First-principles data

* wurtzite ZnTe(11-20) (space group P6_3mc), 6.5 Å slab: PBE electron affinity χ 3.4 eV [experimental value: ZnTe (F-43m): electron affinity = 3.5 eV (approximate value)]
* cubic BP(1 1 0), 11.3 Å slab: HSE06@PBE electron affinity χ 4.9 eV
* γ-Y2Si2O7(0 1 0), 16.2 Å slab: r2SCAN electron affinity χ 1.9 eV
* YTeCl(11-20) (space group P6_3mc), 4.2 Å slab: PBEsol electron affinity χ 3.9 eV
* Al2Se3 (space group Cc), (010) surface, 13.4 Å film: SCAN electron affinity χ 3.9 eV
* SiGe (space group P-3m1), (11-20) surface, 9.9 Å film, hydrogen-capped: r2SCAN electron affinity χ 3.4 eV
* ordered BiSbSe0.5Te2.5(0 1 0) (space group Cm), 4.3 Å slab: PBEsol electron affinity χ 3.6 eV
* open-framework Si (Si24) (space group Cmcm), (0 0 1) surface, H-passivated thin film, t = 6.4 Å: PBE0@PBE electron affinity χ 3.2 eV
* columbite-type SnO2(1 0 0), 4.7 Å slab: PBE electron affinity χ 6.3 eV [experimental value: SnO2 (P42/mnm): electron affinity = 4.9 eV]
* CdGeN2 (space group P3m1), (11-20) surface, 6.6 Å film: WC electron affinity χ 4.9 eV
* Ga2NP(11-20) (space group P3m1), 7.0 Å slab: PBEsol electron affinity χ 4.2 eV
* ordered AlP0.25As0.5Sb0.25(11-20) (space group R3m), 6.1 Å slab: AM05 electron affinity χ 4.9 eV